compound  method  remark  result
amorphous Se-Ge-Sb (24 at.% Ge and 20 at.% Sb, balance Se)  r2SCAN with HSE06's shift  a learned potential made the glass; this method failed a lab check: Tauc gap, between like materials  calculated Tauc gap 1.17 eV
amorphous Se-Ge-Si (23 at.% Ge and 17 at.% Si, balance Se)  r2SCAN with HSE06's shift  a learned potential made the glass; this method failed a lab check: Tauc gap, between like materials  calculated Tauc gap 1.63 eV
amorphous Si94Ca6 oxide  r2SCAN with HSE06's shift  a learned potential made the glass  calculated Tauc gap 7.26 eV; refractive index at 633 nm 1.493
amorphous Te-Ge-As-Se (29 at.% Ge, 21 at.% As and 8 at.% Se, balance Te)  r2SCAN with HSE06's shift  a learned potential made the glass; this method failed a lab check: Tauc gap, between like materials  calculated Tauc gap 0.687 eV
amorphous lanthanum scandium oxide (La0.5Sc0.5O1.5)  r2SCAN with HSE06's shift  a learned potential made the glass  calculated Tauc gap 5.21 eV; refractive index at 633 nm 2.097
amorphous silicon boron magnesium oxide (B/(Si+B+Mg) = 0.26, Mg/(Si+B+Mg) = 0.06)  r2SCAN with HSE06's shift  a learned potential made the glass  calculated Tauc gap 7.57 eV; refractive index at 633 nm 1.490
amorphous Te-Si-Ag-Se (21 at.% Si, 15 at.% Ag and 8 at.% Se, balance Te)  r2SCAN with HSE06's shift  a learned potential made the glass; this method failed a lab check: Tauc gap, between like materials  calculated Tauc gap 0.608 eV
amorphous Te-Se-Ge-As (39 at.% Se, 16 at.% Ge and 5 at.% As, balance Te)  r2SCAN with HSE06's shift  a learned potential made the glass; this method failed a lab check: Tauc gap, between like materials  calculated Tauc gap 1.04 eV
amorphous silicon phosphorus calcium oxide (P/(Si+P+Ca) = 0.17, Ca/(Si+P+Ca) = 0.14)  r2SCAN with HSE06's shift  a learned potential made the glass  calculated Tauc gap 7.11 eV; refractive index at 633 nm 1.515
amorphous Ti69Hf15La5Te11 oxide  r2SCAN with HSE06's shift  a learned potential made the glass  calculated Tauc gap 3.88 eV; refractive index at 633 nm 2.304
amorphous hafnium titanium tungsten oxide (Ti/(Hf+Ti+W) = 0.33, W/(Hf+Ti+W) = 0.17)  r2SCAN with HSE06's shift  a learned potential made the glass  calculated Tauc gap 4.08 eV; refractive index at 633 nm 2.169
amorphous indium zinc tin tungsten oxide (Zn/(In+Zn+Sn+W) = 0.26, Sn/(In+Zn+Sn+W) = 0.23, W/(In+Zn+Sn+W) = 0.2)  r2SCAN with HSE06's shift  a learned potential made the glass  calculated Tauc gap 3.33 eV; refractive index at 633 nm 2.060
amorphous SiAlON (34.5 at.% Si, 2.2 at.% Al, 45.6 at.% O and 17.7 at.% N)  r2SCAN with HSE06's shift  a learned potential made the glass  calculated Tauc gap 5.88 eV; refractive index at 633 nm 1.622
amorphous Te-Ge-Se (15 at.% Ge and 7 at.% Se, balance Te)  r2SCAN with HSE06's shift  a learned potential made the glass; this method failed a lab check: Tauc gap, between like materials  calculated Tauc gap 0.701 eV
amorphous silicon boron aluminum titanium oxide (B/(Si+B+Al+Ti) = 0.13, Al/(Si+B+Al+Ti) = 0.08, Ti/(Si+B+Al+Ti) = 0.08)  r2SCAN with HSE06's shift  a learned potential made the glass  calculated Tauc gap 5.32 eV; refractive index at 633 nm 1.528
amorphous Se-Sb-Ge (20 at.% Sb and 15 at.% Ge, balance Se)  r2SCAN with HSE06's shift  a learned potential made the glass; this method failed a lab check: Tauc gap, between like materials  calculated Tauc gap 1.60 eV
amorphous gallium silicon tungsten zinc oxide (Si/(Ga+Si+W+Zn) = 0.3, W/(Ga+Si+W+Zn) = 0.2, Zn/(Ga+Si+W+Zn) = 0.15)  r2SCAN with HSE06's shift  a learned potential made the glass  calculated Tauc gap 4.43 eV; refractive index at 633 nm 1.728
amorphous Al50Y30Si20 oxide  r2SCAN with HSE06's shift  a learned potential made the glass  calculated Tauc gap 6.12 eV; refractive index at 633 nm 1.725
amorphous Nb50La27Al23 oxide  r2SCAN with HSE06's shift  a learned potential made the glass  calculated Tauc gap 4.59 eV; refractive index at 633 nm 2.030
amorphous SiBON (27.9 at.% Si, 8.8 at.% B, 51.9 at.% O and 11.4 at.% N)  r2SCAN with HSE06's shift  a learned potential made the glass  calculated Tauc gap 5.77 eV; refractive index at 633 nm 1.534
amorphous SiBON (31.1 at.% Si, 10.4 at.% B, 20.5 at.% O and 38.1 at.% N)  r2SCAN with HSE06's shift  a learned potential made the glass  calculated Tauc gap 4.58 eV; refractive index at 633 nm 1.801
amorphous As40Te48Se12  r2SCAN with HSE06's shift  a learned potential made the glass; this method failed a lab check: Tauc gap, between like materials  calculated Tauc gap 0.729 eV
amorphous Se-Ge-Ga-As (36 at.% Ge, 9 at.% Ga and 6 at.% As, balance Se)  r2SCAN with HSE06's shift  a learned potential made the glass; this method failed a lab check: Tauc gap, between like materials  calculated Tauc gap 0.984 eV
amorphous silicon aluminum zirconium oxide (Al/(Si+Al+Zr) = 0.32, Zr/(Si+Al+Zr) = 0.12)  r2SCAN with HSE06's shift  a learned potential made the glass  calculated Tauc gap 5.86 eV; refractive index at 633 nm 1.592